HSE06 gives Co2RuSi2 (space group No. 139) a volume of 11.9 Å³/atom.